Computed values

crystal & space group & case & theory & remark & result \\
\hline
Ga on Si's site near the interface of Si3N4 on the polar faces of Al0.25Ga0.75N & - & 2.8 Å into the amorphous Si3N4 from interface 2, the N face, (000-1), of Al0.25Ga0.75N against Si3N4, at a site bonded to 4 N & TASK & one site in one model; shallow levels aren't counted & energetically favoured charge state with E$_F$ at the top of the Al$_{0.25}$Ga$_{0.75}$N valence band 1 e; equilibrium charge state with E$_F$ at the conduction band edge of Al$_{0.25}$Ga$_{0.75}$N -1 e \\
bare TiN(100) surface & - & ordered monolayer of the carboxylic acid C7HF5O2 (R-COOH → RCOO* + ½ H2, R = pentafluorophenyl), 3.2 molecules per nm², 2 per cell & rev-vdW-DF2 & this kind of calculation missed its lab check & adlayer thickness from the outermost atom of the uncoated surface to that of the adsorbates, disregarding hydrogen 7.0 Å \\
amorphous In$_2$O$_3$ (a-In$_2$O$_3$) & - & In atom (bonded to 6 O; 2.97 Å from the defect) at an O vacancy (charge +2; the missing O was bonded to 3 In; nearest metals In at 2.2 Å, In at 2.4 Å, In at 2.6 Å, In at 3.0 Å and In at 3.4 Å) & HSE06 on r2SCAN geometries & such values missed their lab check, which had only other elements; a learned potential made the glass & ¹¹⁵In quadrupolar coupling constant C_Q -174 MHz \\
the aqueous cleavage of the Si-O bond of SiF3-OB(OH)2 (a cluster model of borosilicate glass) by acid hydrolysis with H3O⁺ & - & 3 further explicit waters, etchant at 1 mol/L, associative path & ωB97M-V/SMD//B3LYP-D4 & this method missed its lab check; probably too high, as the hydronium must stay beside the bond & TS4 electronic energy relative to infinitely separated reactants (Si-O bond scission) -19.2 kJ/mol; ΔE$_{el}$(separated reactants → product complex) -43.5 kJ/mol \\
H-containing amorphous SiOCN (11 at.% H, simulated as Si$_{40}$O$_{40}$N$_{18}$C$_{10}$H$_{14}$) & - & reaction Si-N + CH3OH → Si-OCH3 + H-N of one molecule with one Si-N bond, at one 1.75 Å bond picked for a low product, with the attacked Si bonded to 2 O and 2 N, and the leaving N to 3 Si at angles of 125° and 126° to the bond & r2SCAN+rVV10 & not checked against measurements; the glass is a bond-switching model & initial-state energy (molecule next to the bond) referenced to the free gas and the bare glass -0.80 eV \\
alpha-alumina & - & interstitial Ir atom, charge 0, spin 1/2, about C1 symmetry, nucleus: Al with 4 O at 1.76 to 2.01 Å and 1 Ir at 2.18 Å, 2.18 Å from the atom with the most spin & hybrid DFT (HSE06) & this charge is never the stable one; the isotropic part lacks core polarization & smallest-magnitude principal value of the ²⁷Al hyperfine tensor -55.5 MHz; ²⁷Al principal hyperfine constant A$_{ii}$ (middle in magnitude) -55.8 MHz; largest-magnitude principal value of the ²⁷Al hyperfine tensor -58.1 MHz \\
amorphous indium-gallium oxide (1:1 In:Ga) & - & Ga atom (bonded to 4 O; 3.07 Å from the defect) at interstitial H (charge -1; as H on metal; nearest metals Ga at 1.5 Å, In at 2.0 Å, In at 2.8 Å, Ga at 3.1 Å and In at 3.5 Å) & LAK on r2SCAN geometries & such values missed their lab check; a learned potential made the glass; usually not the lowest form at this charge & gallium-71 quadrupolar coupling C_Q 14.8 MHz \\
hafnium disilicide & Cmcm & vacancy–O defect pair (V$_{Si}$–O$_{i}$), vacancy on the 4c Si site whose nearest neighbor is Si at 2.58 Å & RPBE & not checked against measurements & formation energy above that of the most favorable O site, at the Hf-rich extreme where the formation energy of a native defect falls to zero 0.78 eV; formation energy above that of the most favorable O site, at the Si-rich extreme where the formation energy of a native defect falls to zero 1.27 eV; formation energy relative to the most stable O site, at the midpoint of the chemical potential range 0.78 eV \\
amorphous multicomponent oxide with In, Ga and Zn cations in a mole ratio of 2:1:3 & - & O atom (bonded to 3 In and 1 Ga; 3.55 Å from the defect) at interstitial H (charge +1; as a hydroxyl; nearest metals In at 2.5 Å, Zn at 2.6 Å, In at 2.6 Å, Zn at 2.7 Å and Zn at 2.8 Å) & HSE06 on r2SCAN geometries & such values missed their lab check; a learned potential made the glass & ¹⁷O C_Q 2.76 MHz \\
bare Rh(111) & - & Cl atom (in Cl4W; bonded to W) of the adsorbed product of the step WCl5 → WCl4* + Cl*, coverage 1.01 per nm² & PBEsol ΔSCF on r2SCAN+rVV10 geometries & its lab check passed, but had no case like this; the product may have lower forms & Cl 2p3/2 core-level binding energy relative to E$_F$ (calibrated against one experimental peak) 198.28 eV \\
aqueous first transition state of Si-O bond cleavage by anionic OH⁻ in Si(CH$_3$)(OH)$_2$-OSiH$_3$, an OSG low-k cluster model & - & 6 further explicit waters, etchant at 1 mol/L, associative path; at this point: Si-O forms & B3LYP-D4/C-PCM & - & Si(central)–O(leaving) bond length 1.695 Å; magnitude of the imaginary wavenumber 170 cm^-1; internuclear distance of the nascent Si–O bond 2.321 Å; ∠(forming bond, bond to LG) 172 ° \\
amorphous multicomponent oxide with In, Ga and Zn cations in a mole ratio of 3:2:1 & - & Ga atom (bonded to 4 O; to 5 O without the defect; 3.38 Å from the defect) at an O vacancy holding one H (charge -1; as H on metal; the missing O was bonded to 1 In, 1 Ga and 1 Zn; nearest metals Zn at 1.9 Å, Ga at 1.9 Å, In at 2.2 Å, Ga at 3.2 Å and In at 3.7 Å) & HSE06 on r2SCAN geometries & such values missed their lab check; a learned potential made the glass; metals trap two of the electrons, and in HSE06 such forms are almost never as stable as charge +1 & gallium-71 quadrupolar coupling C_Q 22.8 MHz \\